Calculated properties

According to RPBE//rev-vdW-DF2, SiClN(C(CH3)(NCH(CH3)2))(CH(CH3)2)* → iPr-amd* + SiCl* on the Si-terminated NiSi2(111) surface (iPr-amd: N,N'-diisopropylacetamidinate) (remark: not checked against measurements) has a reaction energy at infinite separation of the adsorbed species of -0.09 eV.

At the RPBE//rev-vdW-DF2 level, the elementary step Ru(CO)2* + * → Ru(CO)* + CO* on Ru(10-15) (remark: this method puts whole depositions too far uphill) shows a reaction energy at infinite separation of the adsorbed species of 0.05 eV.

At the RPBE//r2SCAN+rVV10 level, the reaction GeH3* → GeH2* + H* (decomposition of an adsorbed fragment; the group's H moves to a surface Si atom that is two bonds from its site, and its Ge atom bonds to a surface Si atom that is bonded to its site) at the two atoms of one dimer (Si-GeH3 and Si-H) on otherwise clean Si(001)-2×1, strained by −3.0% in its plane (2.22 nm² cell) (remark: not checked against measurements; a bare dimer is flat rather than buckled in some state; a state with two lone dangling bonds may have a lower, spin-polarized form) shows a reaction energy (negative = exothermic) of 0.37 eV.

At the optB88-vdW//r2SCAN+rVV10 level, the reaction O-[C5H13O2Si]* + Hf(NMe2)4 → O-Hf(NMe2)3* + [C5H13O2Si]NMe2 (Hf(NMe2)4 = tetrakis(dimethylamido)hafnium) at a full inhibitor layer of trimethoxy(propyl)silane (bound by Si(nPr)(OMe)3 + H* → SiC5H13O2* + CH4O; 1.6 per nm²) on amorphous Ta2O5 with 4.7×10¹⁴ OH/cm² (1.27 nm² cell) (remark: not checked against measurements; one patch of a glass that a learned potential made; other bonds change too; the slab has a lower form) shows a reaction energy from the separated reactants to the adsorbed products of -0.83 eV.